[r2SCAN] O vacancy with 2 added F atoms near the amorphous SiO2/amorphous InGaZnO4 interface, 1.6 Å into the amorphous SiO2 from interface 1 (remark: one site in one model; not checked against measurements): binding energy (positive if bound) relative to 2 separate atoms of interstitial F 3.8 Å into the amorphous SiO2, Fermi level at mid-gap of amorphous InGaZnO4 = 3.30 eV, interstitial-F binding energy (positive if bound) relative to 2 separate F_i 3.8 Å into amorphous SiO2, Fermi energy at the a-InGaZnO4 CBM = 3.30 eV